DFT results

With HSE06 on r2SCAN+rVV10 geometries, we obtain for the polar Pca2₁ phase of ZrO2 with 3.12 cat.% La and F on 1.56% of anion sites (stress-free, one quasi-random Zr31LaO63F cell) (remark: not checked against measurements) a calculated bandgap energy (counting any defect levels) of 5.5 eV.
Calculations on ZrO2 (polar orthorhombic Pca2₁) doped with Pb on 6.25% of the cation sublattice and charge-balanced by vacancies on 3.12% of O sites (stress-free, one quasi-random Zr30Pb2O62 cell) with DFT-HSE06 (remark: not checked against measurements) yield a calculated bandgap energy (counting any defect levels) of 4.0 eV.
Calculations on the antipolar Pbca phase of ZrO2 (clamped to the polar phase's (111) plane at +3% biaxial strain, in its own lowest orientation) with DFT-r2SCAN (remark: not checked against measurements) yield a calculated bandgap energy of 4.1 eV.
With HSE06 on r2SCAN+rVV10 geometries, we obtain for wurtzite ZnO doped with 8.33% Be on the cation sites ((0001) film at -3% biaxial strain, one quasi-random Zn44Be4O48 cell) (remark: this method missed its lab check) a calculated bandgap energy (counting any defect levels) of 2.8 eV.
Calculations on polar orthorhombic HfO2 (space group Pca2_1) with 3.12% of the cations replaced by Al and 3.12% by Ta (stress-free, one quasi-random Hf30AlTaO64 cell) with HSE06 on r2SCAN+rVV10 geometries (remark: not checked against measurements) yield a calculated bandgap energy (counting any defect levels) of 5.3 eV.
Calculations on wurtzite Al0.75Sc0.25N with B on 8.33% of the cation sites (stress-free, one quasi-random Al32Sc12B4N48 cell) with DFT-HSE06 (remark: this method missed its lab check) yield a calculated bandgap energy (counting any defect levels) of 3.4 eV.
With HSE06 on r2SCAN+rVV10 geometries, we obtain for polar orthorhombic Hf0.5Zr0.5O2 whose cation sites are 3.12% Y and 3.12% Ga, with 1.56% of the O sites vacant to compensate (stress-free, one quasi-random Hf15Zr15YGaO63 cell, uniform polarization reversal through the tetragonal structure) a calculated bandgap energy (at the transition state) of 5.3 eV.
With HSE06 on r2SCAN+rVV10 geometries, we obtain for polar orthorhombic (Pca21) Hf0.5Zr0.5O2 with Sc on 12.5% of the cation sites and compensating vacancies on 3.12% of the O sites ((001) film at +2% biaxial strain, one quasi-random Hf14Zr14Sc4O62 cell) (remark: not checked against measurements) a calculated bandgap energy (counting any defect levels) of 5.2 eV.
With DD-PBE0 on r2SCAN+rVV10 geometries, we obtain for (B + F)-doped rutile TiO2 (8-f.u. cell, 1 Ti replaced with B, 1 O replaced with F) (lowest arrangement found, stress-free, space group P1) (remark: not checked against measurements) a calculated bandgap energy of 3.6 eV.
With r2SCAN+rVV10, we obtain for monoclinic (P21/c) HfO2 where La and Al occupy 6.25% and 6.25% of the cation sites and compensating vacancies occupy 3.12% of the O sites (stress-free, one quasi-random Hf28La2Al2O62 cell) (remark: not checked against measurements) a calculated bandgap energy (counting any defect levels) of 4.6 eV.
Calculations on Y+Ta co-substituted HfO2 with the tetragonal P42/nmc structure (cation-site fractions: 6.25% Y, 6.25% Ta) (clamped to the polar phase's (001) plane at -2% biaxial strain, in its own lowest orientation, one quasi-random Hf28Y2Ta2O64 cell) with r2SCAN+rVV10 (remark: not checked against measurements; the tetragonal cell is distorted, and is tetragonal only on average) yield a calculated bandgap energy (counting any defect levels) of 4.4 eV.
With r2SCAN+rVV10, we obtain for a 180° ferroelectric domain wall lying in the (10-10) plane of wurtzite SiC (the zigzag inversion boundary IDB*, at +2% biaxial strain across the polar axis) (remark: not checked against measurements; small changes of the gap are unreliable) a calculated bandgap energy (of a single domain, on the supercell's k-mesh) of 2.8 eV, a calculated bandgap energy (with the walls, on the supercell's k-mesh) of 2.7 eV, a valence band maximum referenced to the monodomain VBM of 0.11 eV and an E_c − E_c(single domain) of 0.03 eV.
With DFT-r2SCAN, we obtain for wurtzite AlN with Gd on 33.3% of the cation sites ((0001) film at -2% biaxial strain, one quasi-random Al32Gd16N48 cell) (remark: the same calculation in HSE06 missed its lab check; 4f levels left out) a calculated bandgap energy (counting any defect levels) of 3.1 eV.
Calculations on a 180° ferroelectric domain wall lying in the (21-30) plane of wurtzite AlN (an IDB* with a kink every 2½ cells, whose step moves those kinks, at -1% biaxial strain across the polar axis) with r2SCAN+rVV10 (remark: not checked against measurements; small changes of the gap are unreliable) yield a calculated bandgap energy (of a single domain, on the supercell's k-mesh) of 5.1 eV, a calculated bandgap energy (with the walls, on the supercell's k-mesh) of 5.0 eV, a valence band maximum referenced to the monodomain VBM of 0.11 eV and an E_c − E_c(single domain) of -0.02 eV.
Calculations on monoclinic P21/c HfO2 with 9.38% cation-site Pb doping and 4.69% of O sites vacant for charge compensation (stress-free, one quasi-random Hf29Pb3O61 cell) with DFT (LDA) (remark: not checked against measurements) yield a calculated bandgap energy (counting any defect levels) of 2.8 eV.
Calculations on Pca2₁ HfO2 with 25% Ce on the cation sites (stress-free, one quasi-random Hf24Ce8O64 cell) with DFT-HSE06 (remark: not checked against measurements) yield a calculated bandgap energy (counting any defect levels) of 3.9 eV.